Simulation summary

Calculations on an alpha-quartz germania(0001) slab (thickness t = 11.4 Å) with r2SCAN yield an E_vac − E_VBM of 8.74 eV.

With PBE+D3(BJ), we obtain for the (10-10) surface of MgZnO2 (space group R-3m) (4.4 Å film) an E_vac − E_VBM of 4.12 eV.

Calculations on a nanosheet of SnSSe (space group P2/m, no. 10) (2 layers thick) with r2SCAN+D3(BJ) yield an E_vac − E_VBM of 6.41 eV.

Calculations on a sheet of HfSSe with HSE06 yield an E_vac − E_VBM of 6.36 eV.